Q: What does ωB97M-V/SMD//B3LYP-D4 with no outer waters give for [Cu(C3H6NO2)(H2O)4]⁺ in aqueous solution (octahedral, doublet, ligand bound by 1 amine N and 1 carboxyl O; ligand, in any protonation state: L-alaninate)?
A: The highest occupied molecular orbital (HOMO) energy is -9.916 eV, the ε_LUMO (orbital may be diffuse) is -0.419 eV, the gas-to-solution transfer energy (continuum solvent model) is -399.0 kJ/mol and the μ (center-of-mass origin) is 18.53 D.

Task: estimate the r2SCAN + T-matrix and Boltzmann transport result for S_C in 4H-silicon carbide in No. 186 (4H polytype, hexagonal (h) C site, charge +2, no free-carrier scattering, 1e20 defects/cm³) (remark: this method missed its lab check on dopants that give free carriers).
Answer: average phonon-defect relaxation rate 1/τ at 2 THz, mass mismatch only 0.037 ns⁻¹, average phonon-defect relaxation rate 1/τ at 3 THz, mass mismatch only 0.20 ns⁻¹, average phonon-defect relaxation rate 1/τ at 4 THz, mass mismatch only 0.71 ns⁻¹, average phonon-defect relaxation rate 1/τ at 6 THz, mass mismatch only 5.2 ns⁻¹, average phonon-defect relaxation rate 1/τ at 8 THz, mass mismatch only 32 ns⁻¹ and average phonon-defect relaxation rate 1/τ at 12 THz, mass mismatch only 18 ns⁻¹

Q: What does r2SCAN ΔSCF on r2SCAN+rVV10 geometries give for an O atom (in MoO2; bonded to Mo) of the adsorbed product of the step MoO2Cl* → MoO2* + Cl* (earlier: MoO2Cl2 dissociates at its bond to Cl) on Ru(0001) (clean surface) (coverage 0.99 per nm²) (remark: its lab check passed, but had no case like this; the product may have lower forms)?
A: The binding energy E_b of the oxygen 1s level with respect to the Fermi energy after calibration to one experimental line is 528.88 eV.

Task: estimate the RPBE on rescaled r2SCAN geometries (VASP) result for Li on Al's site at the intrinsic stacking fault on (111) in Al in Fm-3m (remark: not checked against measurements).
Answer: ΔE_seg (site adjacent to the fault plane, nearest position, negative = segregation favored) 0.002 eV

Task: estimate the r2SCAN-D4//ωB97X-D3(BJ) result for gaseous Ir(CH3O)F5 (remark: the doublet is spin-contaminated, so the true gap may be twice this; strong spin-orbit coupling is left out).
Answer: energy of the doublet relative to the quartet 39.2 kJ/mol

Q: What does PBEsol ΔSCF on r2SCAN+rVV10 geometries give for a C atom (bonded to 3 H and C) of intact adsorbed MeCHO on amorphous HfO2 bearing 6.7 OH groups per square nanometer (coverage 0.84 per nm²) (remark: not checked against measurements; one small patch, and a learned potential made the glass; a bond of the surface opens)?
A: The core-level C 1s binding-energy shift (relative to C bonded to 3 H and C in gaseous MeCHO) is -1.93 eV.

Task: estimate the r2SCAN result for heavily antimony-doped germanium (Fd-3m, 3.12% of sites substituted, 1.4×10²¹ cm⁻³) (periodic array of neutral dopants, at the undoped r2SCAN lattice, no spin-orbit coupling, conduction band edge taken at L) (remark: the same calculation in HSE06 missed its lab check; the sampled k-points may miss some valleys).
Answer: Fermi level relative to the valence band maximum 0.961 eV, energy upshift ΔE of the fundamental absorption edge 0.622 eV, optical m* for n-type carriers 0.203 m_e and bare free-carrier plasmon energy 3.05 eV

Task: estimate the ωB97M-V//ωB97X-D3(BJ) result for the formation of the loosely bound complex NCl2⁻ and a free H atom by DEA to NHCl2 in the gas phase (remark: not checked against measurements).
Answer: thermodynamic energy threshold E_thr at 0 K 1.28 eV

Task: estimate the PBE0-D3(BJ)//ωB97X-D3(BJ) result for the electron-induced loss of a singly charged chlorine cation from gas-phase MoF2Cl2 leaving neutral MoF2Cl and 2 free electrons (remark: not checked against measurements).
Answer: thermodynamic energy threshold E_thr at 0 K 16.33 eV

Task: estimate the transition-state theory on HSE06-D3(BJ)//r2SCAN+rVV10 result for the reaction O-H* + RuCpEt(CO)2 → O-RuEt(CO)2* + CpH (RuCpEt(CO)2 = dicarbonyl(cyclopentadienyl)(ethyl)ruthenium) on methylated a-SiO2 (SiOCH model) with 2.8 Si-CH3 and 1.4 OH per nm² (1.45 nm² cell, gas at 10 Pa) (remark: r2SCAN+rVV10 missed its lab check on sticking probabilities; one patch of a glass that a learned potential made; the slab may have a lower form).
Answer: Arrhenius activation energy of the surface reaction starting from the adsorbed state at 250 °C 1.25 eV, log10 k_fwd (k_fwd in s⁻¹, adsorbed reactant) at 250 °C 0.8, log10 of the reverse rate constant in s⁻¹ at 250 °C 10.1 and log10 of the probability of reaction per gas-surface collision at 250 °C -11.7

Q: What does HSE06-D3(BJ)//r2SCAN+rVV10 give for the reaction O-H* + RuO4 → O-RuO3(OH)* on amorphous Ta2O5 surface bearing 4.7 OH groups per nm² (1.27 nm² cell) (remark: r2SCAN+rVV10 missed its lab check on barriers; a lower path may exist; one patch of a glass that a learned potential made; the slab has a lower form)?
A: The activation barrier from the adsorbed state is 1.91 eV and the E_TS − E(separated reactants) is 1.07 eV.

Task: estimate the PBE0-D3(BJ)/SMD//B3LYP-D4 with no outer waters result for the formation of [SiO(C2H3NO2)(OH)2]²⁻ from [SiO2(OH)2]²⁻ and C2H5NO2 in aqueous solution with release of H2O (ligand, in any protonation state: acetohydroxamate) (remark: not checked against measurements, and ωB97M-V/SMD's mean absolute error on binding constants is 8.1 log units).
Answer: log10(K_eq) at T = 25 °C 4.2

Task: estimate the ωB97M-V//PBE0-D3(BJ) result for the gas-phase reaction Sn(OiPr)4 → Sn(OiPr)3 + OiPr (remark: not checked against measurements).
Answer: bond dissociation enthalpy (BDE) at 298 K 325.0 kJ/mol, G(products) − G(reactants) at 298 K and 1 bar 263 kJ/mol, G(products) − G(reactants) at 500 K and 1 bar 218 kJ/mol and G(products) − G(reactants) at 700 K and 1 bar 174 kJ/mol

Q: What does RPBE-D3//r2SCAN+rVV10 give for NH3 adsorbed on GaN(10-10), with one F on each top Ga and one H on each top N (coverage 1.01 per nm², intact) (remark: not checked against measurements)?
A: The E_ads (negative for stable adsorption) is -0.64 eV.

Q: What does binary-encounter-Bethe (BEB) theory on Hartree-Fock orbitals with an ωB97M-V threshold give for gaseous Ti(NHMe)(OMe)3 (name: trimethoxo(methylamido)titanium) (remark: not checked against measurements; Hartree-Fock's electronic state may differ from DFT's)?
A: The σ_ion (total, electron impact, 70 eV) is 20.8 Å², the σ_ion (total, electron impact, 100 eV) is 20.9 Å², the σ_ion (total, electron impact, 200 eV) is 17.3 Å², the σ_ion (total, electron impact, 500 eV) is 10.5 Å² and the σ_ion (total, electron impact, 1000 eV) is 6.44 Å².

Task: estimate the r2SCAN-D4//ωB97X-D3(BJ) result for gaseous MoCl4(NEt2) (name: tetrachloro(diethylamido)molybdenum) (remark: not checked against measurements; the ion is at best metastable).
Answer: adiabatic ionization energy (AIE) 7.85 eV